Simulation summary

compound & space group & system & method & remark & result \\
\hline
tetragonal HfZnCu2S4 & I-4, no. 82 & +1% uniaxial deformation along [110] & DFT (PBEsol) & doubtful & m_h* (harmonic average over directions) 0.771 mₑ \\
ZrGeO4 & Cmmm & - & MACE-MPA-0 (machine-learned potential) & - & G_Hill 96.34 GPa; Hill-averaged Young's modulus 248.4 GPa \\
tetragonal Sn4PbTe5 & I4/mmm, no. 139 & +1% uniaxial deformation along [100] & DFT (PBEsol) & - & unit-cell edge length c 31.59 Å; D_calc 6.909 g/cm3; avg. NN distance r_NN 3.141 Å; shortest Sn–X distance (X in the first shell) 3.127 Å; first-shell Sn bond distance (max.) 3.170 Å; mean ε_trans -0.305 % \\
rhombohedral GaInSe2 & R3m, no. 160 & - & PBEsol+D3(BJ) & - & cell volume per atom 25.0 Å^3/atom \\